Simulation summary

| Crystal | Symmetry | Case | Theory | Result |
|---|---|---|---|---|
| TlAlPAs | Cm | - | HSE06 | calculated smallest direct gap 0.895 eV |
| ThSeF2 | Pmmn | - | PBEsol | calculated smallest direct gap 2.143 eV |
| Pb2CdSnTe4 | R3m | at p = 0.5 GPa | HLE17 | calculated smallest direct gap 1.150 eV |
| Ta2SnO6 | C2/c | -4.5% (010) biaxial strain, out-of-plane dimension fixed | GLLB-SC | calculated smallest direct gap 2.840 eV |
| C2H6N10S2 | P-1 | at p = 6 GPa | DD-PBE0 | calculated smallest direct gap 3.495 eV |
| Na2O | Pnma | - | HSE06 | calculated smallest direct gap 3.522 eV; median energy of the optical transitions 8.588 eV |
| Rb2SnH5F | I4mm | +1.5% strain applied along the [100] axis | DD-r2SCANH | calculated smallest direct gap 4.758 eV; median energy of the optical transitions 10.41 eV |
| C16H22O8 | P-1 | - | evGW@r2SCAN | calculated smallest direct gap 6.346 eV |